Calculated properties

orthorhombic Cu₃AsS₃Se (Aem2) by GGA-PBEsol → mean atomic volume 18.5 Å³ per atom
orthorhombic Pt₄In intermetallic (Imma) by HSE → mean atomic volume 16.2 Å³ per atom
trigonal Mg₄Cd₂S₅Se (P3m1) by GGA-PBEsol → mean atomic volume 23.9 Å³ per atom
Cd7S2Se2Te3 (R-3m) by GGA-PBEsol → mean atomic volume 23.6 Å³ per atom
hexagonal TaCu₅ intermetallic (P-62m) by GGA-PBEsol → mean atomic volume 12.5 Å³ per atom
tetragonal ZrVCu₂Ga₄ intermetallic (P4mm), -1.5% [100] uniaxial strain by r²SCAN → mean atomic volume 15.1 Å³ per atom
TiSnPt2S8 (C2/m), +0.8% uniaxial strain along [001] by GGA-PBEsol → mean atomic volume 20.5 Å³ per atom
rhombohedral Fe₂CoPd₃Ni₂ intermetallic (R3m), under 6 GPa pressure by MACE-MPA-0 (machine-learned potential) → mean atomic volume 12.8 Å³ per atom